Formula  Theory  Remark  Result
Mo(110) on ZrO2(111) (baddeleyite structure)  r2SCAN+rVV10  this method failed a lab check: a work of adhesion's change between two substrates  ideal work of separation (W_sep) 1.85 J m⁻²; effective work of adhesion min(W_sep, 2γ_metal) 1.85 J m⁻²; Young contact angle θY 117 degrees
trigonal zirconium disulfide (0001) on hexagonal CaTa₄O₁₁(112̄0)  r2SCAN+rVV10 with HSE06 band edges  -  valence band discontinuity ΔEv (positive if higher in ZrS₂) 1.70 eV; conduction band discontinuity ΔEc (positive if higher in ZrS₂) -1.58 eV